Task: estimate the r²SCAN+rVV10 result for Bi2TiO5 (Cmc21, orthorhombic).
Answer: electron mass in the lightest direction 0.45 mₑ, electron mass in the heaviest direction 1.35 mₑ, electrons' distance to the next band at their edge 0.54 eV, electrons' least distance to the next band, among the states near their edge 0.42 eV, distance from the electrons' edge to the other spin's 0.00 eV and hole mass in the lightest direction 0.87 mₑ

Task: estimate the a calculation of effective masses (r²SCAN on HSE06+D3's structure, without spin-orbit coupling) result for GeIBr (P-3m1, trigonal).
Answer: electron mass in the lightest direction 0.27 mₑ, electron mass in the heaviest direction 2.03 mₑ, density-of-states mass of the electrons 0.47 mₑ, electrons' distance to the next band at their edge 0.26 eV, electrons' least distance to the next band, among the states near their edge 0.09 eV and distance from the electrons' edge to the other spin's 0.00 eV

Q: What does a calculation of effective masses (r²SCAN on HSE06+D3's structure, without spin-orbit coupling) give for BeTe (F-43m)?
A: The electron mass in the lightest direction is 0.36 mₑ, the electron mass in the heaviest direction is 0.36 mₑ, the density-of-states mass of the electrons is 0.99 mₑ, the electrons' distance to the next band at their edge is 0.70 eV, the electrons' least distance to the next band, among the states near their edge is 0.70 eV and the distance from the electrons' edge to the other spin's is 0.00 eV.

Q: What does a calculation of effective masses (r²SCAN on HSE06's structure, without spin-orbit coupling) give for KCaBi (P4/nmm, tetragonal)?
A: The electron mass in the lightest direction is 0.18 mₑ, the electron mass in the heaviest direction is 0.28 mₑ, the density-of-states mass of the electrons is 0.20 mₑ, the electrons' distance to the next band at their edge is 1.15 eV, the electrons' least distance to the next band, among the states near their edge is 1.06 eV and the distance from the electrons' edge to the other spin's is 0.00 eV.